Simulation summary

Within r²SCAN, NaAg2PO4 (I-42m) is found to have a distance to the next valence band of 1.45 eV.

Within r²SCAN+rVV10, Cs3RbAu2P2 (Pm, monoclinic) is found to have a distance to the next valence band of 0.93 eV.

Within r²SCAN+rVV10, C4H4BrN2NaO3 (C2/c, monoclinic) is found to have a distance to the next valence band of 0.00 eV.

Within r²SCAN, CsIF4 (I4/mcm, tetragonal) is found to have a distance to the next valence band of 0.00 eV.

Within r²SCAN+rVV10, Cs2CuH3 (P6_3/mmc, hexagonal) is found to have a distance to the next valence band of 0.18 eV.

Tl3Y3HfS8 (R-3m, rhombohedral) was studied in r²SCAN+rVV10, where its distance to the next valence band equals 0.66 eV.

AlVO4 (P-1, triclinic) was studied in r²SCAN, where its distance to the next valence band equals 0.01 eV.

C12H15N3S (P-1, triclinic) was studied in r²SCAN+rVV10, where its distance to the next valence band equals 0.10 eV.

cubic NaClO3 was studied in r²SCAN, where its distance to the next valence band equals 0.00 eV.

Within r²SCAN, Sc2Se3 (R-3c) is found to have a distance to the next valence band of 0.03 eV.

Within r²SCAN+rVV10, Rb3La2PrTe6 (C2/m, monoclinic) is found to have a distance to the next valence band of 0.00 eV.

Within r²SCAN, Ba4Cu2O7 (P2_1/c, monoclinic) is found to have a distance to the next valence band of 0.00 eV.

Within r²SCAN, ZnTeO4 (P2/c) is found to have a distance to the next valence band of 0.28 eV.

Within r²SCAN, Ba2VN3 (Cmce, orthorhombic) is found to have a distance to the next valence band of 0.07 eV.

Within r²SCAN+rVV10, C14H11LiO4 (P-1) is found to have a distance to the next valence band of 0.00 eV.

Within r²SCAN, BaSiF6 (Fm-3m) is found to have a distance to the next valence band of 0.00 eV.

Bi2ZnO6 (P-31m, trigonal) was studied in r²SCAN, where its distance to the next valence band equals 0.02 eV.

Within r²SCAN+rVV10, Rb2PdI3Br (Amm2, orthorhombic) is found to have a distance to the next valence band of 0.09 eV.

C30H18F4 (P-1) was studied in r²SCAN+rVV10, where its distance to the next valence band equals 1.19 eV.

Within r²SCAN, BiGa2OF7 (Imm2, orthorhombic) is found to have a distance to the next valence band of 0.34 eV.

CuSnAsS4 (Imma) was studied in r²SCAN, where its distance to the next valence band equals 0.14 eV.

Ba2SrV2O8 (R3m, rhombohedral) was studied in r²SCAN, where its distance to the next valence band equals 0.00 eV.

Within r²SCAN+rVV10, ScGa2Br5 (C2/c, monoclinic) is found to have a distance to the next valence band of 0.10 eV.

Sr2CdAsP (Cmc2_1, orthorhombic) was studied in r²SCAN+rVV10, where its distance to the next valence band equals 0.08 eV.

Within r²SCAN, KB3H8 (P2_1/m, monoclinic) is found to have a distance to the next valence band of 0.14 eV.

C3H9AlCl2OSi (P2_1/c, monoclinic) was studied in r²SCAN+rVV10, where its distance to the next valence band equals 0.00 eV.

Within r²SCAN+rVV10, K2BeSnS4 (I-4, tetragonal) is found to have a distance to the next valence band of 0.53 eV.

Li2GeSe3 (Cc, monoclinic) was studied in r²SCAN, where its distance to the next valence band equals 0.17 eV.

Within r²SCAN+rVV10, Rb5YO4 (Pmmn, orthorhombic) is found to have a distance to the next valence band of 0.00 eV.

CaTi(PO4)2 (C2/c, monoclinic) was studied in r²SCAN, where its distance to the next valence band equals 0.00 eV.

Within r²SCAN, KYHP3O10 (P-1, triclinic) is found to have a distance to the next valence band of 0.11 eV.

Ag4GeTe3 (Cc, monoclinic) was studied in r²SCAN+rVV10, where its distance to the next valence band equals 0.09 eV.